wurtzite gallium mononitride, complex formed by substitutional B on the Ga site and a native N interstitial, charge 0, Cs symmetry, local vibrational mode: the 9th highest of 10, in a phonon gap | r²SCAN | mode kinetic energy fraction on N at 1.66 Å from the defect's B 0.35 | fraction of the mode's kinetic energy localized on the defect's B atom 0.13 | fraction of the mode's kinetic energy localized on the defect's N atom 0.09 | fraction of the mode's kinetic energy on an N atom 1.64 Å from the defect's B (larger fraction of 2 such atoms) 0.09 | fraction of the mode's kinetic energy on an N atom 1.64 Å from the defect's B (smaller fraction of 2 such atoms) 0.09 | kinetic energy fraction of the mode localized on a Ga neighbor at 2.17 Å from the defect N 0.06